r2SCAN gives rhombohedral EuCs₃F₆ in R3̄m, rhombohedral a mean Bader charge (Cs) of 0.92 e, a mean Bader charge (Eu) of 2.24 e and a mean Bader charge (F) of -0.83 e.

r2SCAN predicts that tetragonal AgPd₄Sr₂Ge₃ in P4̄m2, tetragonal has a mean Bader charge (Sr) of 1.43 e, a mean Bader charge (Pd) of -0.65 e, a mean Bader charge (Ag) of -0.16 e and a mean Bader charge (Ge) of -0.04 e.

r2SCAN predicts that La12Y6Sc in R-3 has a mean Bader charge (La) of -0.06 e, a mean Bader charge (Y) of 0.16 e and a mean Bader charge (Sc) of -0.22 e.

r²SCAN+rVV10 gives monoclinic ZnC₄N₂F₁₈As₂ in P2₁/c, monoclinic a mean Bader charge (Zn) of 1.53 e, a mean Bader charge (C) of 1.66 e, a mean Bader charge (As) of 3.26 e, a mean Bader charge (N) of -1.27 e and a mean Bader charge (F) of -0.68 e.